Simulation summary

reaction of adsorbed TiCl₄ with adsorbed H to give adsorbed TiCl₃ and adsorbed HCl on Al-terminated γ-TiAl(110) / harmonic transition-state theory on RPBE//rev-vdW-DF2 (remark: may include the slab's own magnetism) / log10 of the forward rate constant in s⁻¹ at 200 °C, per site at unit coverages: -7.0 / log10 of the forward rate constant in s⁻¹ at 300 °C, per site at unit coverages: -3.3 / log10 of the forward rate constant in s⁻¹ at 400 °C, per site at unit coverages: -0.6 / log10(k_rev/s⁻¹) at 300 °C, per site at unit coverages: 9.4
elementary step Al(CH₃)₃* + RuF₅* → Al(CH₃)₃F* + RuF₄* on Al-terminated RuAl(100) / harmonic transition-state theory on optB88-vdW//rev-vdW-DF2 (remark: the same calculation in rev-vdW-DF2 missed its lab check on barriers; a lower minimum lies just before the saddle; DFT didn't follow the whole path) / log10 of the forward rate constant in s⁻¹ at 200 °C, per site at unit coverages: 11.2 / log10 of the forward rate constant in s⁻¹ at 300 °C, per site at unit coverages: 11.7 / log10 of the forward rate constant in s⁻¹ at 400 °C, per site at unit coverages: 12.1
the reaction Rh(C2H4)2(acac)* → Rh(C2H4)2* + acac* on Rh(211), acac: acetylacetonate / harmonic transition-state theory on r²SCAN+rVV10//rev-vdW-DF2 (remark: the same calculation in rev-vdW-DF2 missed its lab check on barriers; the slab's lower magnetic state isn't used) / 200 °C forward rate constant, log10(k/s⁻¹): 8.9 / 300 °C forward rate constant, log10(k/s⁻¹): 9.9 / 400 °C forward rate constant, log10(k/s⁻¹): 10.6 / log10 of the reactive uptake coefficient per gas-surface collision at T = 300 °C: 0.0
surface reaction CH₃OH_ads → CH₃_ads + OH_ads at the Al/Co-terminated (110) surface of CoAl / harmonic transition-state theory on optB88-vdW//rev-vdW-DF2 (remark: the same calculation in rev-vdW-DF2 missed its lab check on barriers; the program warned about an electronic state) / 200 °C forward rate constant, log10(k/s⁻¹): 1.9 / 300 °C forward rate constant, log10(k/s⁻¹): 3.9 / 400 °C forward rate constant, log10(k/s⁻¹): 5.3 / log10(k_rev/s⁻¹) at 300 °C, per site at unit coverages: -6.1 / log10 of the reactive uptake coefficient per gas-surface collision at T = 300 °C: -6.6
reaction Ta((CH3)3CN)(N(CH3)2)2* → Ta((CH3)3CN)(N(CH3)2)* + N(CH3)2* on Si-terminated TaSi2(10-12) / harmonic transition-state theory on RPBE//rev-vdW-DF2 (remark: the barrier may be too low, as DFT didn't follow the whole path) / 200 °C forward rate constant, log10(k/s⁻¹): 13.0 / 300 °C forward rate constant, log10(k/s⁻¹): 13.1 / 400 °C forward rate constant, log10(k/s⁻¹): 13.0 / log10(k_rev/s⁻¹) at 300 °C, per site at unit coverages: 5.9
CH₂CCHCCH₂* → CH₂CCHCCH* + H* on Al/Ni-terminated NiAl(110) / harmonic transition-state theory on r²SCAN+rVV10//rev-vdW-DF2 (remark: the same calculation in rev-vdW-DF2 missed its lab check on barriers) / 200 °C forward rate constant, log10(k/s⁻¹): 3.0 / 300 °C forward rate constant, log10(k/s⁻¹): 4.8 / 400 °C forward rate constant, log10(k/s⁻¹): 6.0 / log10(k_rev/s⁻¹) at 300 °C, per site at unit coverages: 4.6
the reaction Ru(CH2CHCHCH2)(CO)3* → Ru(CO)3* + CH2CHCHCH2* on Ru(0001) / harmonic transition-state theory on RPBE//rev-vdW-DF2 / 200 °C forward rate constant, log10(k/s⁻¹): 10.1 / 300 °C forward rate constant, log10(k/s⁻¹): 10.6 / 400 °C forward rate constant, log10(k/s⁻¹): 11.0 / log10(k_rev/s⁻¹) at 300 °C, per site at unit coverages: 8.5 / log10 of the reactive uptake coefficient per gas-surface collision at T = 300 °C: 0.0
reaction Ti(N(CH3)2)2CpN* + H* → Ti(N(CH3)2)CpN* + HN(CH3)2* on N/Ti-terminated TiN(100) / harmonic transition-state theory on r²SCAN+rVV10//rev-vdW-DF2 (remark: the same calculation in rev-vdW-DF2 missed its lab check on barriers) / log10 of the forward rate constant in s⁻¹ at 200 °C, per site at unit coverages: 1.3 / log10 of the forward rate constant in s⁻¹ at 300 °C, per site at unit coverages: 3.5 / log10 of the forward rate constant in s⁻¹ at 400 °C, per site at unit coverages: 4.9 / log10(k_rev/s⁻¹) at 300 °C, per site at unit coverages: -4.2